Simulation summary

r2SCAN+rVV10 predicts that a free-standing (100) slab of polar orthorhombic (Pca21) Hf0.5Zr0.5O2 with 4 cation layers (polar axis c, Hf and Zr in alternate planes, with 2 × (O replaced by 2 F) on each face per 26 Å² cell) (remark: not checked against measurements) has an average Bader charge per cation in cation layer 1 from the P+ surface of 2.76 e, an average Bader charge per cation in cation layer 2 from the P+ surface of 2.67 e, an average Bader charge per cation in cation layer 3 from the P+ surface of 2.67 e and an average Bader charge per cation in cation layer 4 from the P+ surface of 2.76 e. LAK on r2SCAN geometries predicts that an O atom (bonded to 2 In and 1 Ga; 3.41 Å from the defect) at an O vacancy (charge +2; the missing O was bonded to 1 In, 1 Ga and 1 Zn; nearest metals Ga at 2.1 Å, In at 2.4 Å, Zn at 2.4 Å, Zn at 2.8 Å and In at 3.2 Å) in low-density amorphous InGaZnO4 (5.24 g/cm³) (remark: such values missed their lab check; a learned potential made the glass) has an electric quadrupole coupling constant C_Q of the O-17 nucleus of 4.76 MHz. r2SCAN on r2SCAN+rVV10 geometries gives a C atom (in C4H12NOSi; bonded to 3 H and O) of the adsorbed product of the step O-SiMe2(NMe2)* + N2O → O-SiMe(NMe2)(OMe)* + N2 (earlier: SiMe2(NMe2)2 binds at O-H and loses NMe2 as HNMe2) on α-cristobalite SiO2(101) with 4.9 single silanols per nm² (coverage 0.61 per nm²) (remark: the product may have lower forms) a ground-state Bader charge of C of 0.47 e, a Bader charge of C with the core hole (hole charge included) of -0.57 e and a number of electrons gained by the adsorbate on core-hole formation from Bader analysis, which overestimates the charge transfer of 0.07. HSE06 (relaxed in HSE06) predicts that V_O in amorphous In-Ga-O (In:Ga = 1:2 at. ratio) (180-atom sample no. 1, Fermi level at the conduction band minimum, against ½O2) (remark: a learned potential made the glass; not checked against measurements; corrected for the glass's own relaxation) has a formation energy at the most stable site in charge state +2 of 2.14 eV. ωB97M(2)//PBE0-D3(BJ) gives the gas-phase reaction Rh(EtCp)(C2H4)2 + H2 → RhH(C2H4)2 + EtCpH (remark: not checked against measurements; far from the other functionals) a reaction enthalpy change, ΔH_rxn (298 K) of 207.7 kJ/mol. ωB97M-V//ωB97X-D3(BJ) predicts that dissociative ionization of gaseous CO by electron impact to form C⁺ + O + 2 e⁻ (remark: not checked against measurements) has a 0 K thermochemical limit for the reaction of 22.43 eV. transition-state theory with Eckart tunneling on PBE0-D3(BJ)//ωB97X-D3(BJ) predicts that the Si(OCH2)(OCH3)3 + H2 abstraction channel of the gas-phase H + Si(OCH3)4 reaction has a log10 of the high-pressure-limit rate constant (cm³ molecule⁻¹ s⁻¹) at 100 °C of -12.5, a log10 of the high-pressure-limit rate constant (cm³ molecule⁻¹ s⁻¹) at 200 °C of -12.1, a log10 of the high-pressure-limit rate constant (cm³ molecule⁻¹ s⁻¹) at 300 °C of -11.7 and a log10 of the high-pressure-limit rate constant (cm³ molecule⁻¹ s⁻¹) at 400 °C of -11.5. rev-vdW-DF2 gives OH* → H* + O* on the Si-terminated C49-TiSi2(021) surface (a < c < b) (remark: this method missed its lab check) an intrinsic activation energy of the surface step, from the adsorbed reactant of 0.85 eV. PBE0-D3(BJ) predicts that the gas-phase reaction SiHMe(OEt)2 + NH3 → SiHMe(NH2)(OEt) + EtOH (remark: not checked against measurements) has a reaction enthalpy change, ΔH_rxn (298 K) of 44.6 kJ/mol and an entropy change of the reaction at 298 K and 1 bar of 28 J/(mol K). HISS predicts that an O vacancy near the interface of amorphous Al2O3 on amorphous In3GaZn2O8 (0.4 Å into the amorphous Al2O3 from interface 1, at a site bonded to 3 Al, Fermi level at the VBM of amorphous In3GaZn2O8, against O2 molecules) (remark: one site in one model; not checked against measurements) has a formation energy of the +1 charge state of 3.02 eV and a formation energy of the 0 charge state of 6.46 eV. DFT-r2SCAN predicts that the NiSi (021) twin boundary (MnP type) (remark: not checked against measurements) has a GBE of 1.209 J/m² and a V_xs/A of 0.02 angstrom. r2SCAN+rVV10//rev-vdW-DF2 predicts that the loss of one H atom from adsorbed CH3CH2CH2C to the Al/Ir-terminated IrAl(110) surface, leaving CH3CH2CHC* and H* (remark: the same calculation in rev-vdW-DF2 missed its lab check) has an intrinsic activation energy of the surface step, from the adsorbed reactant of 0.66 eV. LAK on r2SCAN geometries predicts that an H on metal at an O vacancy holding one H (charge +1) in amorphous In-Ga-Zn oxide (In:Ga:Zn = 3:1:1) (remark: such values missed their lab check, which had only other elements; a learned potential made the glass; some sites include a lasting rearrangement of the glass) has a size of the quadrupole coupling C_Q of ²H (mean over the 3 sites where it's bonded to 1 In and 1 Zn) of 0.046 MHz. one-shot HSE06 on r2SCAN+rVV10 orbitals and geometries predicts that a free-standing (100) slab of polar orthorhombic (Pca21) HfO2 with 4 cation layers (polar axis c, in-plane lattice relaxed, with areas as cut, bare) (remark: not checked against measurements; the film left that phase as it relaxed, and what it became depends on the search) has a slab energy in excess of the bulk crystal divided by the total area of both surfaces of 0.984 J/m² and an energy difference E − E_m (m: bulk monoclinic P21/c phase) of 459.6 meV per cation. r2SCAN with half a core hole gives an O atom (of a hydroxyl; neighbours Zn at 2.08 Å (which has 5 O), In at 2.27 Å (6 O), In at 2.32 Å (6 O); H at 0.971 Å; 0.97 Å from the defect) at interstitial H (charge +1; as a hydroxyl; nearest metals Zn at 2.4 Å, In at 2.5 Å, In at 2.8 Å, Ga at 2.9 Å and Zn at 2.9 Å) in a-InGaZnO (In:Ga:Zn = 1:3:2) (remark: such values missed their lab check; a learned potential made the glass) an oxygen K-edge absorption threshold shift ΔE relative to the same atom in the absence of the defect of 2.41 eV and an E_centroid(with defect) − E_centroid(without defect) for the same atom's O K-edge absorption of 1.32 eV. DFT-r2SCAN gives a Sb dopant on a Zn site (Sb_Zn) in ZnO (zinc oxide) (in its lowest form at each charge) (remark: not checked against measurements) an ε(3+/1+) − E_v of 0.54 eV, a linear pressure coefficient of ε(+3/+1) − E_VBM of -27 meV/GPa and a pressure coefficient of the energy separation from the (+3/+1) level up to the CBM of 37 meV/GPa.